When As on Si's site at the extrinsic stacking fault on (111) in Si (Fd-3m) (charge +1, relative to its site in the bulk) is calculated with r²SCAN (VASP) (remark: not checked against measurements), the E_site at d = 1.2 Å from the fault center (cubic layer) is 0.018 eV, the segregation energy in a hexagonally stacked layer 2.0 Å from the fault centre is -0.021 eV, the segregation energy in a hexagonally stacked layer 4.3 Å from the fault centre is -0.017 eV, the E_site at d = 5.1 Å from the fault center (cubic layer) is 0.010 eV and the E_site at d = 13.8 Å from the fault center (cubic layer) is 0.001 eV.